crystal & theory & remark & k$_{ex}$ per path, adatom ↔ surface atom (T = 25 °C) [s⁻¹] & k$_{ex}$ per path, adatom ↔ surface atom (T = 100 °C) [s⁻¹] & k$_{ex}$ per path, adatom ↔ surface atom (T = 250 °C) [s⁻¹] & k$_{ex}$ per path, adatom ↔ surface atom (T = 400 °C) [s⁻¹] \\
\hline
single W adatom on Au-substituted Ru(0001) (Au in 1/4 of the top layer) & transition-state theory on PBEsol with r2SCAN+rVV10's prefactor & not checked against measurements; the added element's arrangement is assumed; the prefactor is assumed, and may be tenfold off & 2.2e-29 & 3.8e-21 & 9.7e-12 & 1.6e-06 \\